Calculated properties

amorphous InGaZnO4 with a low mass density of 5.53 g cm⁻³, In atom (neighbours O at 2.01, 2.14 and 2.23 Å; nearest metal Zn at 2.61 Å; 2.96 Å from the defect) with the most spin in its sphere at an O vacancy holding one H (charge 0; as H on metal; the missing O was bonded to 3 In and 1 Ga; nearest metals Ga at 1.9 Å, In at 2.6 Å, In at 2.6 Å, In at 3.2 Å and Ga at 3.2 Å); HSE06 on r2SCAN geometries (remark: a learned potential made the glass; this form is never the stable one in HSE06); s-orbital spin population in the atom's PAW sphere 0.172 electrons; p contribution to the atom's net spin in its projector augmented-wave (PAW) sphere 0.099 electrons; spin-up minus spin-down d occupation in the atom's PAW sphere 0.003 electrons